Computed values

ScRu2RhGa4 in R-3m was studied in r2SCAN, where its 3d-projected local density of states at the Fermi level per eV per scandium atom equals 0.27, its 4d-projected local density of states at the Fermi level per eV per ruthenium atom equals 0.45, its 4d-projected local density of states at the Fermi level per eV per rhodium atom equals 0.27, its 4s-projected local density of states at the Fermi level per eV per gallium atom equals 0.044 and its 4p-projected local density of states at the Fermi level per eV per gallium atom equals 0.11. Sr2AgAl7 in P4mm was studied in r2SCAN, where its lightness (L*) equals 82, its CIELAB a* equals 2, its color parameter b* equals -1 and its colour coordinate C* (CIELAB) equals 2. Within r2SCAN, Mg6Au5As in Immm is found to have a spectral reflectance R(λ) at 450 nm of 75 %, a spectral reflectance R(λ) at 550 nm of 78 %, a spectral reflectance R(λ) at 633 nm of 79 % and a spectral reflectance R(λ) at 650 nm of 80 %. CeMg2Si2 in P4/mmm was studied in r2SCAN, where its interband ε2 averaged over 800–2500 nm equals 37.